First-principles data

Task: estimate the r²SCAN result for the crystalline Cu/amorphous HfO$_2$ interface, with 7 O/nm² at the interface (remark: a learned potential made the glass; this method failed its lab check).
Answer: EWF 5.760 eV

Q: What does r²SCAN give for the crystalline Pb/amorphous Al$_2$O$_3$ interface (remark: a learned potential made the glass; this method failed its lab check)?
A: The EWF is 4.112 eV.

Task: estimate the r²SCAN result for the Sr$_3$La/amorphous Al$_2$O$_3$ interface (remark: a learned potential made the glass; this method failed a lab check: effective work function on HfO₂).
Answer: EWF 3.352 eV

Task: estimate the r²SCAN result for the Mo$_3$Cr/amorphous ZrO$_2$ interface (remark: a learned potential made the glass; this method failed a lab check: effective work function on HfO₂).
Answer: EWF 4.062 eV

Task: estimate the r²SCAN result for the Be$_3$Tl/amorphous ZrO$_2$ interface (remark: a learned potential made the glass; this method failed a lab check: effective work function on HfO₂).
Answer: EWF 3.642 eV

Q: What does r²SCAN give for the crystalline Hf$_3$Sc/amorphous Al$_2$O$_3$ interface (remark: a learned potential made the glass; this method failed its lab check)?
A: The EWF is 3.500 eV.

Task: estimate the r²SCAN result for the largely disordered AlY/amorphous ZrO$_2$ interface (remark: a learned potential made the glass; this method failed its lab check).
Answer: EWF 3.388 eV

Task: estimate the r²SCAN result for the largely disordered LuZr/amorphous HfO$_2$ interface, with 7 O/nm² at the interface (remark: a learned potential made the glass; this method failed its lab check).
Answer: EWF 3.365 eV